beta-Ga2O3 in C2/m, Be on Ga's site next to S on O's site, charge 0, spin 1/2, on the Ga site with 4 O at a mean 1.84 Å and the O site with 3 Ga at a mean 1.91 Å, about Cs symmetry, nucleus: O with 3 Ga at 1.84 to 1.95 Å, 2.89 Å from the atom with the most spin, mean of 2 alike by PBEsol on HSE06 geometries (remark: this charge is never the stable one) -> ¹⁷O A_iso -11.4 MHz, ¹⁷O dipolar hyperfine coupling T (A∥ = a_iso + 2T) -8.47 MHz, ¹⁷O NQCC 4.95 MHz, N↑ − N↓ in the atom's Voronoi cell 0.054 electrons
single Fe adatom supported on a MoTe2 monolayer sheet, unreacted with the surface by r2SCAN+rVV10 (remark: this method missed its lab check; an atom lies within the surface) -> adatom binding energy Eb, free-atom reference (positive = bound) 3.46 eV